r2SCAN+rVV10 gives rhombohedral InCdSbTe in R3m a shear modulus G of 18 GPa and a Young's modulus of 47 GPa. DFT-r2SCAN predicts that monoclinic Pd5S2 in C2/c has a shear modulus G of 26 GPa and a Young's modulus of 74 GPa.